Calculated properties

* NaCeF4 (I41/amd): r2SCAN+U shifted to the HSE06 gap long-wavelength limit of the optical refractive index n∞ 1.46, optical permittivity ε_opt 2.14, RI at 589 nm 1.47, birefringence Δn at long wavelengths 0.014, birefringence value (Δn) at λ = 589 nm 0.015, V-number 97
* LaFeSi (Pnma): r2SCAN critical temperature for antiferromagnetic order 329 K, mean-field critical temperature 487 K, θCW -352 K, spin wave (SW) bandwidth WSW 241 meV, highest magnon speed 60 km s⁻¹, minimum spin-wave velocity 39 km s⁻¹
* Ge2ON2 (Cmc21): r2SCAN polaron mass for holes 4.6 m₀
* ScZr2NiAu2Al3 (Amm2): r2SCAN Au-site Vzz 11.2 ×10²¹ V/m², EFG asymmetry (Au) 0.84, absolute value of the nuclear quadrupole coupling constant of gold 149 MHz, highest Au NQR frequency 82.6 MHz
* iridium niobium silicide Ir2NbSi (Cmcm): r2SCAN EFG asymmetry (Si) 0.09
* strontium aluminum oxide Sr2Al6O11 (Pnnm), hole-type charge carriers: HSE06 + spin-orbit coupling (remark: The holes are so heavy that they may hop rather than move in bands, which the calculation assumes) 900 K Seebeck coefficient when doped to 1e+18 carriers per cubic centimeter 734 μV K⁻¹, 900 K Seebeck coefficient when doped to 1e+19 carriers per cubic centimeter 535 μV K⁻¹, 900 K Seebeck coefficient when doped to 1e+20 carriers per cubic centimeter 336 μV K⁻¹, 900 K Seebeck coefficient when doped to 1e+21 carriers per cubic centimeter 132 μV K⁻¹
* intermetallic HfNiIrGa (I-4m2): r2SCAN Hf-site Vzz -4.40 ×10²¹ V/m², absolute value of the nuclear quadrupole coupling constant of hafnium 359 MHz, highest Hf NQR frequency 76.9 MHz
* Sr2ScTaO6 (P21/c), W on Ta's site: r2SCAN with HSE06 band edges (remark: further charges may be stable) (+/0) level relative to the valence band maximum 4.06 eV, donor ionization energy (+/0) 1.04 eV, acceptor ionization energy (0/-) 4.42 eV, (0/-) level's depth below the conduction band minimum 0.68 eV, (-/2-) level relative to the valence band maximum 4.79 eV, (-/2-) level's depth below the conduction band minimum 0.31 eV